Simulation summary

| Formula | System | Theory | Distance between Ba and its nearest neighbor Te in the 0 charge state [Å] | off-centre displacement of the Ba atom at charge 0 [Å] |
|---|---|---|---|---|
| alpha-GeTe | point defect Ba_Ge | HSE06 | 3.25 | 0.29 |